DFT results

Task: estimate the r²SCAN result for RbScO2 (space group R-3m).
Answer: max. phonon frequency 601 cm-1, highest Γ-point LO phonon wavenumber 601 cm-1, centroid of the phonon DOS 284 cm-1, Debye temperature Θ_D based on the mean phonon frequency ⟨ω⟩ 545 K, largest gap in the vibrational density of states (VDOS) 0 cm-1 and ZPVE 52.8 meV atom⁻¹

Task: estimate the r2SCAN+rVV10 result for HgCdS2 (space group P-4m2).
Answer: 1D u_rms(Hg) at 0 K 0.049 Å, 1D u_rms(Cd) at 0 K 0.048 Å and 1D u_rms(S) at 0 K 0.054 Å

Task: estimate the PBEsol on HSE06 bands result for electrons in tetragonal BaO2.
Answer: conductivity effective mass along a at 300 K 0.43 m_e and inertial (conductivity) effective mass parallel to c at 300 K 1.5 m_e

Q: What does r2SCAN+U give for BiFeSbO6 (space group P312)?
A: The u_rms,∥c(Bi, 298 K) is 0.065 Å, the 298 K rms displacement ⟨u_⊥c²⟩^(1/2) of bismuth atoms is 0.069 Å, the u_rms,∥c(Fe, 298 K) is 0.081 Å, the 298 K rms displacement ⟨u_⊥c²⟩^(1/2) of iron atoms is 0.062 Å, the u_rms,∥c(Sb, 298 K) is 0.068 Å and the 298 K rms displacement ⟨u_⊥c²⟩^(1/2) of antimony atoms is 0.056 Å.

Q: What does r²SCAN give for Cu2ZnSnSe3S (space group P1)?
A: The E above hull is 16 meV atom⁻¹, the atomization energy per atom is 3.38 eV per atom, the D_calc is 5.42 g/cm³ and the formation enthalpy with spin-orbit coupling is -0.495 eV per atom.

Task: estimate the r2SCAN+rVV10 result for UO2Br (space group Cmcm) (remark: without LO-TO splitting).
Answer: highest-frequency Γ mode without LO–TO splitting 599 cm-1

Task: estimate the r²SCAN result for ScZnSn (space group P63/mmc).
Answer: plasma frequency along the a axis 2.5 eV and plasma energy along the c axis 2.0 eV

Q: What does r2SCAN+rVV10 give for Ba2ZnHfS5 (space group Cmc2_1) (at T = 300 K)?
A: The phonon thermal conductivity in the a direction inside one 100 nm grain is 2.5 W m⁻¹ K⁻¹, the intragranular κ_lat along the b axis (grain size 100 nm) is 0.63 W m⁻¹ K⁻¹ and the lattice thermal conductivity along the c axis within a single 100 nm grain is 0.89 W m⁻¹ K⁻¹.

Task: estimate the HSE06+SOC result for electrons in Ba(SCN)2 (space group C2/c).
Answer: thermopower at 900 K for a doping level of 1e+18 cm⁻³ -789 μV K⁻¹, thermopower at 900 K for a doping level of 1e+19 cm⁻³ -591 μV K⁻¹, thermopower at 900 K for a doping level of 1e+20 cm⁻³ -392 μV K⁻¹ and thermopower at 900 K for a doping level of 1e+21 cm⁻³ -192 μV K⁻¹

Task: estimate the r²SCAN result for Ca2Al2SiO7 (space group P2_1) (remark: signs depend on the cell's orientation).
Answer: ionic Pockels tensor component r43^ion 0.34 pm/V, ionic Pockels tensor component r52^ion -0.20 pm/V, ionic Pockels tensor component r12^ion -0.15 pm/V, ionic Pockels tensor component r32^ion -0.28 pm/V, ionic Pockels tensor component r63^ion -0.10 pm/V and ionic Pockels tensor component r41^ion -0.08 pm/V

Task: estimate the r2SCAN+U and HSE06 result for Zn2VO(PO4)2 (space group I4cm).
Answer: maximum longitudinal piezoelectric stress coefficient 0.43 C/m2, magnitude of the hydrostatic piezoelectric coefficient d_h 1.3 pC/N, largest longitudinal open-circuit electric field per unit uniaxial stress 244 mV m/N, largest squared electromechanical coupling coefficient for thickness vibration 2.5 %, maximum effective transverse piezoelectric coefficient e_31,f 1.00 C/m2 and maximum energy harvesting figure of merit 13.1 GPa

Task: estimate the HSE06+SOC result for BaSrMgAs2 (space group Cmc2_1).
Answer: intrinsic Seebeck coefficient at 900 K -330 μV K⁻¹